Computed values

We ran HSE06 on r²SCAN geometries on an In atom (bonded to 5 O; to 6 O without the defect; 2.65 Å from the defect) at an O vacancy holding one H (charge -1; as H on metal; the missing O was bonded to 1 In, 1 Ga and 2 Zn; nearest metals Zn at 1.9 Å, Zn at 2.1 Å, In at 2.7 Å, Ga at 2.7 Å and Zn at 3.1 Å) in InGaZnO4 in the amorphous state (remark: such values missed their lab check, which had only other elements; a learned potential made the glass; metals trap two of the electrons, and in HSE06 such forms are almost never as stable as charge +1) and found that its nuclear quadrupole interaction constant C_Q(¹¹⁵In) is -207 MHz.